| Formula | Space group | Theory | Result |
|---|---|---|---|
| AlIn3P2Sb2 | Pmm2 | optPBE-vdW | volume 29.9 Å³/atom |
| CuHfNiRh | Pmmm | MACE-MPA-0 (machine-learned potential) | minimum optical phonon frequency ω_min at the Γ point (imaginary modes negative) 124.8 1/cm |